{"formula": "CoAg2CuSn4", "sg": "P3m1", "xc": "r2SCAN+rVV10", "formation energy [eV per atom]": 0.08}
{"formula": "Rh3Ni3Ru2Al8", "sg": "P4/mmm", "xc": "PET-OMat-S (machine-learned potential)", "volume [Å³ per atom]": 13.0}